| crystal | symmetry | case | functional | E_f [eV per atom] |
|---|---|---|---|---|
| Ge4Mo2O9 | Pbam | - | r2SCAN+U | -1.71 |
| La2NiIrO6 | P21/c | - | r2SCAN+U | -2.49 |
| As8Be7Mg5 | Pm | - | r2SCAN+rVV10 | -0.46 |
| Al2O5Ti3 | P-1 | - | r2SCAN+U | -2.62 |
| F6NbTl | Fm-3m | - | r²SCAN | -3.07 |
| Mn3O4Sr | Cc | - | r2SCAN+U | -2.14 |
| La2Ni2Se5 | C2 | - | r2SCAN+rVV10 | -1.40 |
| Sr2LaScO5 | P212121 | - | r²SCAN | -3.41 |
| O6Re2Ru | Pbcn | - | r²SCAN | -1.50 |
| Cs2Pt | P6_3/mmc | no spin | r²SCAN | -0.09 |
| BNi3W2 | P6_3/mmc | - | r²SCAN | -0.02 |
| Ba2CrNb4O9 | Pmmm | - | r²SCAN | -2.76 |
| La2Sb4Sr3 | P2_1 | - | r²SCAN | -1.37 |
| GeO4Ru | Cmmm | - | r²SCAN | -1.45 |
| Br2SSr2 | R-3m | - | r2SCAN+rVV10 | -2.40 |
| AlB8 | C2/m | - | r²SCAN | -0.03 |
| B3CoMn | Cmcm | - | r²SCAN | -0.29 |
| FeIn2AlO6 | Ibca | - | r2SCAN+U | -2.16 |
| CY5 | I4/m | - | r²SCAN | -0.15 |
| AgLi4O9Si2Ti | P4mm | - | r²SCAN | -2.48 |
| AlIrO3 | P2_1/c | - | r²SCAN | -1.99 |
| AuMnNbS4 | P3m1 | - | HSE06+D3 | -0.77 |
| Sc2TaS5 | P63/mmc | - | r2SCAN+rVV10 | -1.73 |
| O5Ti3V | Cm | - | r²SCAN | -2.85 |